Simulation summary

Calculations on a surface Hf atom (bonded to 4 O and 2 F, and to Cl of the adsorbate; 1.1 Å below the adsorbate-free surface's top heavy atom) beside intact adsorbed HfCl4 on fluorinated monoclinic HfO2(001), with 7.6 bridging F per nm² (coverage 0.95 per nm²) with r2SCAN ΔSCF on r2SCAN+rVV10 geometries (remark: its lab check passed, but had no case like this; one of several forms of this termination; the surface is metastable, as it has a lower form; less sure for a transition metal in a compound) yield a Hf 4f7/2 binding energy shift relative to the substrate peak of 0.46 eV, an initial-state term of ΔE$_{B}$(Hf 4f7/2) relative to the substrate line of 0.31 eV and a relaxation contribution to the Hf 4f7/2 chemical shift with respect to the substrate peak of 0.15 eV.